According to r2SCAN+rVV10, Cl at the coincidence interface of Mo(110) with two sheets of graphene (substituting on the most open Mo site, one solute atom per 1.12 nm², matched at 16:22 surface cells, rotated by 6.2°, graphene strained by -0.1% and -2.6%) (remark: not checked against measurements; an idealized interface, with no sites tried inside the graphene; the boundary rebuilt around the solute) has a segregation energy from a substitutional site in bulk Mo (negative if bound) of -3.64 eV.

According to r2SCAN, Cr at the Mo/TaN coincidence phase boundary, (110) plane of Mo against the Ta-terminated (0001) plane of WC-type TaN (solute in place of Mo, 3.5 Å away from the interface plane, areal density one solute per 1.05 nm², 15:14 cell matching, rotation angle 0.4°, TaN in-plane strains of 1.4% and -0.7%) (remark: not checked against measurements; an idealized interface, with no sites tried inside the TaN) has a segregation energy from a substitutional site in bulk Mo (negative if bound) of -0.02 eV.

According to PBEsol, Sc at the Σ19 (116)[1-10] symmetric tilt grain boundary in bcc Mo (one solute atom per 0.61 nm²) (remark: the same calculation in r2SCAN missed its lab check) has a segregation energy from a substitutional site in bulk Mo (negative if bound) (most stable site) of -1.25 eV.

According to r2SCAN, Nb at the coincidence-site interface joining Mo(001) to TiN(001) (solute in place of Mo, 1.2 Å away from the interface plane, areal density one solute per 0.79 nm², 8:9 cell matching, rotation angle 45°, TiN in-plane strains of -0.7% and -0.7%) (remark: not checked against measurements; an idealized interface, with no sites tried inside the TiN) has a segregation energy from a substitutional site in bulk Mo (negative if bound) of -0.11 eV.

At the r2SCAN level, Ta at the coincidence interface of Mo(110) with Ti(0001) (one solute atom per 1.05 nm², matched at 15:14 surface cells, rotated by 0.4°, Ti strained by 1.4% and -0.6%) (remark: not checked against measurements; an idealized interface, with no sites tried inside the Ti; the partner has distorted) shows a segregation energy from a substitutional site in bulk Mo (negative if bound) (most stable site) of 0.11 eV.

At the r2SCAN level, Zr-segregated Mo(110)/3C-SiC(111) coincidence interface, Si-terminated (substituting at the most open Mo lattice site, areal density one solute per 0.84 nm², 6:5 cell matching, rotation angle 19.5°, SiC in-plane strains of 2.3% and 0.2%) (remark: not checked against measurements; an idealized interface, with no sites tried inside the SiC) shows a segregation energy from a substitutional site in bulk Mo (negative if bound) of -0.95 eV.

According to r2SCAN, Mg at the coincidence interface of Mo(110) with N-terminated wurtzite AlN(000-1) (substituting on the most compressed Mo site, one solute atom per 0.84 nm², matched at 6:5 surface cells, rotated by 19.5°, AlN strained by 1.4% and -0.6%) (remark: not checked against measurements; an idealized interface, with no sites tried inside the AlN) has a segregation energy from a substitutional site in bulk Mo (negative if bound) of -1.13 eV.